Al1 In1 O4 Zn1 in Imma was studied in DFT-PBEsol, where its atomic volume equals 11.1 Å3/atom.
ordered Sc0.5In0.5N in P3m1 was studied in PET-MAD-S 1.6 (machine-learned potential), where its Voigt–Reuss–Hill shear modulus equals 47.42 GPa, its Young's modulus (Voigt–Reuss–Hill average) equals 127.1 GPa, its c11 equals 220.8 GPa, its c12 equals 115.8 GPa, its c13 equals 105.9 GPa and its c33 equals 139.7 GPa.